Simulation summary

Al2Ru2Ce2C (C2/m, no. 12) | GGA-PBEsol | spin polarisation near the Fermi level 47.12 % | largest spin moment on one atom 0.373 μB
Ni3Cu3C2 (R32, no. 155) | r²SCAN | density of states within about 0.2 eV of the Fermi level 0.403 states/eV per atom
SnGe5Te6 (P2/m, no. 10) | mBJ | computed band gap 0.00 eV
Ga2Sc6N (Fm-3m, no. 225) | vdW-DF-cx | density of states within about 0.2 eV of the Fermi level 0.858 states/eV per atom
KTlO (C2/m), -3.6% uniaxial strain along [010] | LDA | hole mass (harmonic mean over directions) 1.443 m_e
C10H22 (P-1, no. 2), at p = 1 GPa | CAM-B3LYP | computed smallest direct gap 11.53 eV
AgZr4Hf (P4/mmm, no. 123) | GGA-PBEsol | lowest optical phonon at the zone centre (negative if imaginary) 57.29 cm⁻¹
Pb4N2BrI (R-3m, no. 166) | MACE-MPA-0 (machine-learned potential) | volume 26.0 Å³/atom